Simulation summary

Task: estimate the r2SCAN result for NiPt3 in P-1.
Answer: bulk elastic modulus 242 GPa

Task: estimate the r2SCAN result for monoclinic Ru₆TaV₃ in P2₁/m.
Answer: E_form -0.29 eV/atom

Task: estimate the r2SCAN result for monoclinic Nb₉O₂₅P in C2.
Answer: E_form -2.86 eV/atom

Task: estimate the HSE06 result for Sr2Bi2HfTa2O12 in Pc.
Answer: computed energy gap 3.69 eV

Q: What does r2SCAN give for 10H-SiC in P3m1?
A: The E_form is -0.30 eV/atom.
In the lab, SiC (phase not stated) shows a formation enthalpy of -15 kcal/mol (298 K).

Task: estimate the r2SCAN result for the (10-1) surface of LiNiSn in P21/m (no spin) (remark: perhaps lowered by a distortion).
Answer: surface energy γ 0.85 J/m^2

Task: estimate the r2SCAN result for orthorhombic BaO₆V₂W in Amm2.
Answer: atomic volume 13.1 A^3/atom

Task: estimate the DD-r2SCANH with spin-orbit coupling result for hexagonal Rb₃S₃₂Ta₃W₁₃ in P6̄.
Answer: computed energy gap 2.14 eV

Task: estimate the r2SCAN result for tetragonal GaN₃Ti₃ in P4/nmm.
Answer: magnetization M 0.00 μ_B/atom

Q: What does r2SCAN+rVV10 give for tetragonal GdPPb₁₅S₁₅ in I4mm?
A: The density is 7.50 g cm⁻³, the decomposition energy ΔE_d (compound minus competing phases) is 8 meV/atom and the cohesive energy E_c is 3.87 eV/atom.

Q: What does QSGW with the vertex give for tetragonal AlBaLiPdS₄ in I4̄?
A: The vertex-corrected QSGW band gap is 1.90 eV and the lowest direct QP bandgap (QSGW incl. vertex correction) is 1.90 eV.

Q: What does r2SCAN give for Ag3HgRu4O12 in C2/m?
A: The highest magnetic moment on any atom is 1.25 μB, the J_s is 0.00 T, the spin polarization ratio at the Fermi energy (absolute value) is 0.00 % and the ferromagnetic stabilization energy relative to the lowest competing magnetic order is -77 meV per magnetic atom.

Task: estimate the r2SCAN result for Zr2Se3 in C2/m.
Answer: atomic volume 23.2 A^3/atom

Task: estimate the r2SCAN+rVV10, against HSE06's band edges result for interstitial H in Ba3AlBi3 in Cmce.
Answer: depth of the donor charge transition level from the CBM 0.55 eV, energy of the defect's acceptor level (E_VBM = 0) 0.21 eV, ionization energy of the deepest defect level, measured from the nearer band edge 0.21 eV and H⁺ interstitial formation energy at the valence band edge 0.92 eV

Task: estimate the r2SCAN result for orthorhombic Ir₄VZn₃ in Pmmn.
Answer: magnetization M 0.00 μ_B/atom

Task: estimate the HSE06 result for CsLaY2F10 in I4/mmm.
Answer: computed smallest direct gap 9.30 eV